DFT results

| Compound | Symmetry | Method | Effective mass of electrons [m_0] |
|---|---|---|---|
| wurtzite BN | - | PBEsol | 0.41 |
| ScAgSe₂ | P3̄m1 | rev-vdW-DF2 | 0.51 |